First-principles data

monoclinic CaSiSe3 (space group P21/c) by HSE06 → calculated band gap 3.27 eV